[PBEsol] In3Rh2Ti3 (space group P-62m, no. 189), substitutional hafnium on the titanium site (HfTi), 1 in 9: N(E) within ~0.4 eV of EF = 0.665 states/eV per atom
[r2SCAN+rVV10] MoNb2Ni (space group P4/mmm, no. 123): average volume per atom = 15.4 Å³/atom
[mTASK] ordered Mg0.625Zn0.375O (space group Pm, no. 6), neutral oxygen-site vacancy (VO) (site 3 of 8), 32-atom cell: computed largest energy gap near the Fermi level = 2.794 eV, computed ε(lowest unoccupied) − ε(highest occupied) = 2.794 eV
[HSE06] FMgNaO4S (space group C2/c, no. 15), neutral sulfur-site vacancy (VS), 32-atom cell: computed ε(lowest unoccupied) − ε(highest occupied) = 3.221 eV, net spin magnetisation per cell = 6 μB, maximum local spin moment = 1.305 μB
[optB88-vdW] Ca3Ge2In3Pd (space group P-62m, no. 189), (10-10) slab, 18.9 Å film: WF = 3.26 eV
[optPBE-vdW] orthorhombic LuFeO3 (space group Pnma), (001) surface, 10.1 Å film (remark: doubtful: it includes the strain energy of another functional's geometry): surface energy γ = 1.47 J m⁻²
[EV93] Cl6Cs2CuMn (space group I4/mmm, no. 139), (100) slab, 14.4 Å film: maximum local spin moment = 4.256 μB
[HSEsol] AgCl3Na2 (space group Immm, no. 71), (100) slab, 7.9 Å film: ionization potential (IP) = 6.58 eV
[PBEsol] BaZn2Sb2 (space group P4/nmm): bulk modulus K = 51 GPa
[SevenNet-0 (machine-learned potential)] MgPbSnSe3 (space group P3m1): average volume per atom = 26.3 Å³/atom
[vdW-DF2] orthorhombic calcium zirconate, (001) slab, 11.1 Å film: E_vac − E_CBM = 2.15 eV
[PBEsol] Mg3Rh2Sc3 (space group P-62m, no. 189), substitutional hafnium on the scandium site (HfSc), 1 in 9: substitution energy E_sub = 0.23 eV
[evGW0@r2SCAN] boron monoselenide (BSe) (space group Fmm2, no. 42), ultrathin sheet, 1 layer: computed energy gap = 4.44 eV
[r2SCAN+SOC] Zr3TaN4 (space group R-3m), neutral Zr vacancy (site 1 of 2), 32-atom cell, from the pure elements (remark: doubtful: it includes the strain energy of another functional's geometry): E_f = 2.38 eV
[r²SCAN] MgNi2Sc3 (space group P4/mmm, no. 123): N(E) within ~0.2 eV of EF = 0.672 states/eV per atom
[PBEsol] Sc2RuSn, (110) film, about 9 Å thick (on the ordered crystal's own axes): a = 4.534 Å, b-axis lattice constant = 7.436 Å, mean NN distance = 2.777 Å, thickness t measured between outermost atomic centres = 7.080 Å
[PET-OMAD-S (machine-learned potential)] Zn2Pt3Si (space group R-3m): Hill shear modulus = 56.73 GPa, E_VRH = 154.2 GPa, C11 = 282.5 GPa, C12 = 129.7 GPa, C13 = 122.8 GPa, C33 = 323.6 GPa
[HSE06+D3(BJ)] ordered PdSe1.5S0.5 (space group P-3m1, no. 164): computed energy gap = 0.00 eV
[r²SCAN] Hf3Lu4O12 (space group P-1, no. 2), (001) slab, 12.4 Å film: surface energy γ = 1.85 J m⁻²
[r²SCAN] MoNb3V8 (space group P3m1, no. 156), substitutional zirconium on the niobium site (Zr_Nb) (next to 4 Nb and 12 V), 1 in 9: substitution energy E_sub = 0.46 eV
[PBEsol] Pt3RhRu4 (space group P4mm, no. 99): enthalpy of formation = 0.02 eV atom⁻¹
[PET-OMAD-S (machine-learned potential)] Ge2Hg3Te8Zn (space group C2, no. 5): bulk modulus K = 32 GPa
[PBEsol] Nb2O8TiW (space group Cmmm, no. 65): average volume per atom = 11.2 Å³/atom
[HSE06] Mn4FePtNi4 (space group P4mm), (110) surface, 4.1 Å film: N(E) within ~0.2 eV of EF = 0.245 states/eV per atom, degree of spin polarisation around EF = -11.24 %, maximum local spin moment = 4.151 μB